{"formula": "elementary step cyclo[CCHCHCHCHCH]* + O* -> cyclo[CCCHCHCHCH]* + OH* on the Mo(321) surface", "xc": "rev-vdW-DF2", "length of the breaking C-H bond in the transition state [angstrom]": 1.59, "transition-state H–O distance for the bond being formed [angstrom]": 1.27, "absolute value of the transition-state imaginary frequency, frozen slab [cm^-1]": 1530, "net QTAIM charge on the adsorbate in the transition state [e]": -2.27, "zero-point energy correction to the forward activation energy [eV]": -0.12}
{"formula": "reaction RuO(dmbd)* → Ru(dmbd)* + O* on Ru(0001)", "case": "dmbd: 2,3-dimethylbutadiene", "xc": "rev-vdW-DF2", "length of the breaking Ru-O bond in the transition state [angstrom]": 2.54, "absolute value of the transition-state imaginary frequency, frozen slab [cm^-1]": 25, "net QTAIM charge on the adsorbate in the transition state [e]": -0.61, "zero-point energy correction to the forward activation energy [eV]": 0.00}
{"formula": "Cl/Si(100)-(2×1) with Cl-Si-Si-Cl dimers", "case": "etch step (*Si)2(*SiCl)Si• + XeF2(g) → (*Si)2(*SiCl)SiF + XeF(g) (the dangling bond taking F from XeF2), computational cell spanning 1.18 nm² in the surface plane", "xc": "RPBE//r²SCAN+rVV10", "remark": "not checked against measurements", "energy of the separated products relative to the separated reactants [eV]": -2.91, "ΔE_rxn from isolated reactants to adsorbed products (before desorption) [eV]": -2.85, "energy required to desorb the volatile reaction product [eV]": -0.06}
{"formula": "LuB2C2", "sg": "P4/mbm, #127", "case": "r2SCAN-relaxed structure", "xc": "r²SCAN + Boltzmann transport with a constant mean free path", "remark": "not checked against measurements", "[ρ(B) − ρ(0)]/ρ(0) (orbital, B ⊥ J, mean of three axes, Bλ = 100 T nm) [%]": 0.92, "[ρ(B) − ρ(0)]/ρ(0) (orbital, B ⊥ J, mean of three axes, Bλ = 1000 T nm) [%]": 20, "longitudinal Lorentz-force magnetoresistance Δρ/ρ0 (three-axis mean, B × mean free path = 100 T nm) [%]": 0.30, "longitudinal Lorentz-force magnetoresistance Δρ/ρ0 (three-axis mean, B × mean free path = 1000 T nm) [%]": 9.3}
{"formula": "NiAl(110) (clean surface)", "case": "intact adsorbed HNEtMe, at a coverage of 1.08/nm²", "xc": "r²SCAN on r²SCAN+rVV10 geometries", "work function of the adsorbate-covered surface [eV]": 3.54}
{"formula": "bare (110) face of tungsten", "case": "reaction Hf(MeCp)2Me(OMe) → C14H19HfO* + H* (by C-H scission; Hf(MeCp)2Me(OMe) = methoxo(methyl)bis(methylcyclopentadienyl)hafnium), cell footprint 1.13 nm²", "xc": "rev-vdW-DF2//r²SCAN+rVV10", "remark": "r2SCAN+rVV10 missed its lab check on barriers; crowded by its periodic images; the adsorbed molecule has a nearly broken bond", "ETS − EIS, with the adsorbed state as initial state (IS) [eV]": 0.17}
{"formula": "amorphous InGaZnO4", "case": "O atom (bonded to 2 Ga and 2 Zn; to 1 Ga and 2 Zn without the defect; 3.22 Å from the defect) at an O vacancy (charge +2; the missing O was bonded to 3 In and 1 Ga; nearest metals Ga at 2.1 Å, In at 2.3 Å, In at 2.4 Å, In at 2.5 Å and Zn at 3.1 Å)", "xc": "DFT (r2SCAN)", "remark": "not checked against measurements; a learned potential made the glass; includes a lasting rearrangement of the glass; without the cell's charged background, about 0.2 eV higher per unit of positive charge; with the core hole its sign may differ", "initial-state contribution to the O 1s binding energy shift from the average over O atoms in the defect-free film [eV]": -0.13, "O 1s binding energy shift without final-state effects, relative to the same atom in the absence of the defect [eV]": 0.61}
{"formula": "gas-phase dissociative ionization e⁻ + MoCp2F → MoCp2⁺ + F + 2 e⁻", "xc": "r²SCAN-D4//ωB97X-D3(BJ)", "remark": "not checked against measurements", "thermochemical threshold Eth(0 K) [eV]": 10.46}
{"formula": "polar orthorhombic (Pca21) HfO2 with Ce on 6.25% of the cation sites", "case": "(111) film at 0% biaxial strain, one quasi-random Hf30Ce2O64 cell, single domain, axis 1 the long one and 3 along the polarization as counted from fluorite", "xc": "DFT-LDA", "remark": "not checked against measurements", "stiffness matrix element C11 [GPa]": 413, "stiffness matrix element C22 [GPa]": 410, "stiffness matrix element C33 [GPa]": 395, "stiffness matrix element C23 [GPa]": 143, "stiffness matrix element C13 [GPa]": 136, "stiffness matrix element C12 [GPa]": 170}
{"formula": "amorphous 2:1:1 indium-gallium-zinc oxide", "case": "O atom (neighbours Zn at 1.97 Å (which has 4 O), In at 2.15 Å (4 O), In at 2.16 Å (5 O), In at 2.44 Å (6 O); 2.57 Å from the defect) at interstitial H (charge 0; as H on metal; nearest metals Zn at 1.8 Å, Zn at 1.9 Å, In at 2.0 Å, Zn at 2.4 Å and Ga at 3.2 Å)", "xc": "DFT (r2SCAN)", "remark": "a learned potential made the glass; this form is never the stable one in HSE06", "integrated s spin density within the atom's PAW sphere [electrons]": 0.003, "p-orbital spin population in the atom's PAW sphere [electrons]": 0.078}
{"formula": "gaseous Zn(NH2)(NMe2)", "xc": "PBE0-D3(BJ)", "total dipole moment [D]": 0.84, "HOMO level [eV]": -5.70, "calculated HOMO-LUMO energy gap [eV]": 5.11, "zero-point correction [kJ mol⁻¹]": 279.0, "standard molar entropy S°_m(298 K) [J/(mol K)]": 368, "harmonic wavenumber of the most intense infrared absorption [cm^-1]": 2953}
{"formula": "ZrCu", "sg": "P21/m, #11", "case": "structure optimized with r2SCAN, axes chosen so that c > b > a", "xc": "r²SCAN + SOC + Boltzmann transport with a constant relaxation time", "remark": "the same calculation in r2SCAN missed its lab check on Hall coefficients for a constant mean free path; the lattice has imaginary phonons at 295 K in one or more functionals; the mean Hall coefficient's sign depends on the scattering that is assumed", "directional mean of the ordinary Hall coefficient for ωcτ ≪ 1 at 295 K (RH < 0 for electrons) [×10⁻¹⁰ m³/C]": -0.549}
{"formula": "IrIn2", "sg": "Fddd, #70", "case": "structure optimized with r2SCAN, axes chosen so that c > b > a", "xc": "r²SCAN + SOC", "average carrier speed at the Fermi level [×10⁵ m/s]": 5.04}
{"formula": "gaseous CF3C≡CF", "case": "name: tetrafluoropropyne", "xc": "binary-encounter-Bethe (BEB) theory on Hartree-Fock orbitals with an ωB97M-V threshold", "remark": "not checked against measurements", "total ionization cross section at an incident electron energy of 100 eV [Å²]": 8.06, "total ionization cross section at an incident electron energy of 200 eV [Å²]": 7.36, "total ionization cross section at an incident electron energy of 500 eV [Å²]": 4.85, "total ionization cross section at an incident electron energy of 1000 eV [Å²]": 3.09}
{"formula": "pseudomorphic Al/WC(0001) with a clean, W-terminated substrate", "case": "3 ML coverage", "xc": "r²SCAN+rVV10", "work function [eV]": 4.20, "minimum first-layer–substrate W distance [angstrom]": 2.78, "Bader partial charge per atom in the first layer [e]": 0.61, "absolute Hirshfeld spin moment per atom of the top layer [μB]": 0.00}
{"formula": "defect complex V_O + 2 H near the heterointerface of an amorphous SiO2 film on amorphous InGaZnO4", "case": "1.6 Å deep in a-SiO2, measured from interface 1", "xc": "DFT (r2SCAN)", "remark": "one site in one model; includes a wider rearrangement of the stack; not checked against measurements", "binding energy against dissociation into 2 free H atoms (positive = bound), with charge 0 conserved [eV]": 5.25}
{"formula": "4H-SiC", "sg": "P63mc, #186", "case": "silicon vacancies, 4H structure, k site of the Si sublattice, defect charge +2, phonon-carrier scattering excluded, isotropic average", "xc": "HSE06 (partly with r²SCAN force constants) + T-matrix and Boltzmann transport", "remark": "the same calculation in r2SCAN missed its lab check on dopants that give free carriers; the defect's scattering is probably a little low; the change in the bonds probably reaches beyond the atoms calculated; rough, as it's largely extrapolated to long waves; rough, as its electronic state depends on the k-points; a lower structure may have been missed; this charge state may not be the stable one", "phononic thermal conductivity at 300 K with 1 × 10²¹ defects per cubic centimetre [W/(m K)]": 45.2}
{"formula": "amorphous In-Ga oxide (In:Ga = 1:1)", "case": "In atom (neighbours O at 2.05, 2.06, 2.16, 2.25 and 2.42 Å; nearest metal Ga at 3.04 Å; 2.44 Å from the defect) at an O vacancy (charge +1; the missing O was bonded to 3 In; nearest metals In at 2.0 Å, In at 2.0 Å, In at 2.4 Å, Ga at 3.2 Å and In at 3.5 Å)", "xc": "LAK on r²SCAN geometries", "remark": "a learned potential made the glass; this form is never the stable one in HSE06", "integrated s spin density within the atom's PAW sphere [electrons]": 0.006, "p-orbital spin population in the atom's PAW sphere [electrons]": 0.000, "l = 2 spin population in the atom's PAW augmentation sphere [electrons]": 0.001}
{"formula": "gas-phase negative ion formation via e⁻ + CFBrI2 → CFI2⁻ + Br", "xc": "B2GP-PLYP-D3(BJ)//ωB97X-D3(BJ)", "remark": "not checked against measurements", "thermochemical threshold Eth(0 K) [eV]": 0.02}
{"formula": "cubic Y2O3", "sg": "Ia-3, #206", "case": "point defect Mg_{i}, growth conditions chosen to minimise the dopant's formation energy, Mg chemical potential 0 eV referenced to the element", "xc": "r²SCAN with HSE06 band edges", "remark": "a lower state may be missing; not checked against measurements", "defect formation energy at the valence band maximum (q = +2) [eV]": -5.77, "defect formation energy at the valence band maximum (q = 0) [eV]": 3.85, "formation energy for EF in the middle of the band gap [eV]": -0.12}
{"formula": "reaction producing Y(OH)2(OOH)(H2O) plus Y(OH)3(H2O) from Y(OH)2(OY(OH)2(H2O))(H2O) and H2O2 in aqueous medium", "case": "undissociated species, c = 1 mol/L, pure H2O as implicit solvent only", "xc": "ωB97M-V/SMD//B3LYP-D4", "remark": "checked against only a few measurements", "ΔG_rxn at 25 °C [kJ mol⁻¹]": 26.4, "electronic reaction energy [kJ mol⁻¹]": 34.8}
{"formula": "cyclo-[CCCHCHCH] on Al-terminated Al3Ti(110)", "xc": "RPBE//rev-vdW-DF2", "remark": "the same calculation in rev-vdW-DF2 missed its lab check", "formation energy relative to CH4(g) and H2(g) [eV]": 7.27}
{"formula": "Si-O bond breaking by HF2⁻(aq) in SiO2 modeled as a Si(OH)2F-OSiH3 cluster", "case": "3 extra explicit H2O, [etchant] = 1 M, associative pathway", "xc": "PBE0-D3(BJ)/SMD//B3LYP-D4", "remark": "this method missed its lab check", "ΔG of the reactant complex vs. separated reactants (25 °C) [kJ mol⁻¹]": 3.1, "ΔG‡(TS1) vs. separated reactants (Si–F formation, 25 °C) [kJ mol⁻¹]": 31.7, "Gibbs free energy of the intermediate (adduct) relative to the separated reactants at 25 °C [kJ mol⁻¹]": 8.4, "Gibbs free energy of TS2 (Si–O bond cleavage with H transfer) relative to the separated reactants at 25 °C [kJ mol⁻¹]": 43.4, "G_rel of the product complex (25 °C, reference: infinitely separated reactants) [kJ mol⁻¹]": 5.1}
{"formula": "Si_Mo point defect in suspended monolayer 2H-MoSe2", "xc": "hybrid DFT (HSE06)", "remark": "such sites, shapes and spins missed their lab check", "d(Si–Se) to the nearest neighbour at q = +1 [angstrom]": 2.34, "Bader (QTAIM) charge of the Si atom, q = +1 [e]": 1.74, "d(Si–Se) to the nearest neighbour at q = 0 [angstrom]": 2.35, "Bader (QTAIM) charge of the Si atom, q = 0 [e]": 1.82, "μ_spin, net, at charge -1 [μB]": 1, "d(Si–Se) to the nearest neighbour at q = -1 [angstrom]": 2.35}